compound, space group, functional, remark, result
Sr2La2NiAlO8, Cmmm, r²SCAN+U, -, maximum on-site magnetic moment 0.93 μ_B; saturation magnetisation μ_0M_s 0.00 T; energy change from FM to the most stable non-FM ordering -0.9 meV per magnetic atom
Cr2SiO4, Fddd, r²SCAN+rVV10, -, maximum on-site magnetic moment 2.87 μ_B; saturation magnetisation μ_0M_s 0.00 T; energy change from FM to the most stable non-FM ordering -233 meV per magnetic atom
Th2Mn2Ge2C, P4_2/nmc, r2SCAN meta-GGA, -, maximum on-site magnetic moment 3.66 μ_B; saturation magnetisation μ_0M_s 0.00 T; absolute DOS spin polarization at EF 0.0 %; energy change from FM to the most stable non-FM ordering -206 meV per magnetic atom
RbMnO2, P21/m, r²SCAN+U+rVV10, -, maximum on-site magnetic moment 3.26 μ_B; saturation magnetisation μ_0M_s 0.00 T; energy change from FM to the most stable non-FM ordering -52 meV per magnetic atom
CoZnH3, Pm-3m, r2SCAN meta-GGA, -, maximum on-site magnetic moment 0.91 μ_B; saturation magnetisation μ_0M_s 0.00 T; energy change from FM to the most stable non-FM ordering -50 meV per magnetic atom
Fe2P2O7, P-1, r²SCAN+U, -, maximum on-site magnetic moment 3.43 μ_B; saturation magnetisation μ_0M_s 0.00 T; energy change from FM to the most stable non-FM ordering -3 meV per magnetic atom
Ta2Mn3Fe, P63/mmc, r2SCAN meta-GGA, -, maximum on-site magnetic moment 2.25 μ_B; saturation magnetisation μ_0M_s 0.00 T; absolute DOS spin polarization at EF 0.0 %; energy change from FM to the most stable non-FM ordering -56.4 meV per magnetic atom
MnSc2VO6, R3, r2SCAN meta-GGA, -, maximum on-site magnetic moment 4.01 μ_B
BaCoO2, C2/c, r2SCAN meta-GGA, -, maximum on-site magnetic moment 2.19 μ_B; saturation magnetisation μ_0M_s 0.00 T; energy change from FM to the most stable non-FM ordering -117 meV per magnetic atom
ScTi2H4, Fd-3m, GGA-PBEsol, -, maximum on-site magnetic moment 0.12 μ_B; saturation magnetisation μ_0M_s 0.17 T; absolute DOS spin polarization at EF 86 %; energy change from FM to the most stable non-FM ordering 11 meV per magnetic atom
RbCrCl3, Pm-3m, GGA-PBE, -, maximum on-site magnetic moment 3.49 μ_B; saturation magnetisation μ_0M_s 0.37 T; absolute DOS spin polarization at EF 100 %; energy change from FM to the most stable non-FM ordering 82 meV per magnetic atom
SrMgCo2O6, C2/c, r²SCAN+U, -, maximum on-site magnetic moment 2.88 μ_B; saturation magnetisation μ_0M_s 0.00 T; energy change from FM to the most stable non-FM ordering -260.2 meV per magnetic atom
LiRu2Cl6, P-31m, r2SCAN meta-GGA, -, maximum on-site magnetic moment 0.38 μ_B; saturation magnetisation μ_0M_s 0.06 T; absolute DOS spin polarization at EF 100 %; energy change from FM to the most stable non-FM ordering 2 meV per magnetic atom
Cs3NiCoO5, P1, r²SCAN+U, -, maximum on-site magnetic moment 2.85 μ_B; saturation magnetisation μ_0M_s 0.05 T; energy change from FM to the most stable non-FM ordering -133 meV per magnetic atom
Cs4Mn3F12, I4/mmm, r²SCAN+U, -, maximum on-site magnetic moment 4.06 μ_B; saturation magnetisation μ_0M_s 0.00 T; energy change from FM to the most stable non-FM ordering -5.2 meV per magnetic atom
KMo2F7, C2, r2SCAN meta-GGA, -, maximum on-site magnetic moment 1.18 μ_B; saturation magnetisation μ_0M_s 0.00 T; energy change from FM to the most stable non-FM ordering -163 meV per magnetic atom
BaYb2NiO5, Immm, HSE06 hybrid DFT, -, maximum on-site magnetic moment 1.62 μ_B; saturation magnetisation μ_0M_s 0.00 T; energy change from FM to the most stable non-FM ordering -150 meV per magnetic atom
CmNiAl2, Cmcm, r2SCAN meta-GGA, -, maximum on-site magnetic moment 6.80 μ_B; saturation magnetisation μ_0M_s 1.18 T; absolute DOS spin polarization at EF 35 %; energy change from FM to the most stable non-FM ordering 13 meV per magnetic atom
GdPt9, R-3m, GGA-PBE, -, maximum on-site magnetic moment 6.90 μ_B; saturation magnetisation μ_0M_s 0.47 T; absolute DOS spin polarization at EF 1 %; energy change from FM to the most stable non-FM ordering 0.0 meV per magnetic atom
Fe9Si3O16, Pm, r²SCAN+U, -, maximum on-site magnetic moment 3.89 μ_B; saturation magnetisation μ_0M_s 0.00 T; energy change from FM to the most stable non-FM ordering -69 meV per magnetic atom
MnPoBr6, Fdd2, r²SCAN+U+rVV10, the magnetic order is undecided, maximum on-site magnetic moment 4.56 μ_B; saturation magnetisation μ_0M_s 0.00 T; energy change from FM to the most stable non-FM ordering 0.0 meV per magnetic atom
Sr3EuO4, C2/m, r2SCAN meta-GGA, -, maximum on-site magnetic moment 6.66 μ_B; saturation magnetisation μ_0M_s 0.60 T; absolute DOS spin polarization at EF 88 %; energy change from FM to the most stable non-FM ordering 3 meV per magnetic atom
Mn2FeNi, P4/mmm, r2SCAN meta-GGA, -, maximum on-site magnetic moment 3.63 μ_B; saturation magnetisation μ_0M_s 0.47 T; absolute DOS spin polarization at EF 81 %; energy change from FM to the most stable non-FM ordering -76 meV per magnetic atom
KZnIr2O6, P-31m, r2SCAN meta-GGA, -, maximum on-site magnetic moment 0.66 μ_B; saturation magnetisation μ_0M_s 0.23 T; absolute DOS spin polarization at EF 100 %; energy change from FM to the most stable non-FM ordering 0.0 meV per magnetic atom